Simulation summary

When the (001) surface of VGe (P213) (9.6 Å film) is calculated with rMS-RPBEl, the electronic density of states near the Fermi level (within about 0.2 eV) is 0.546 states/eV per atom.
When the (010) surface of Hf2TiN (Immm) (8.1 Å film) is calculated with HSE, the electronic density of states near the Fermi level (within about 0.2 eV) is 0.489 states/eV per atom.
When the (001) surface of ScTiSi (P4/nmm) (t_film = 7.2 Å) is calculated with WC, the electronic density of states near the Fermi level (within about 0.2 eV) is 0.811 states/eV per atom.
We ran HSE on the (100) surface of Zr2Zn3 (P4/mbm) (9.7 Å film) and found that its electronic density of states near the Fermi level (within about 0.2 eV) is 0.473 states/eV per atom.